DFT results

Cu₄In₃Sn (No. 25) by LDA -> D(E) averaged from about 0.4 eV below to about 0.4 eV above EF 0.318 states/eV per atom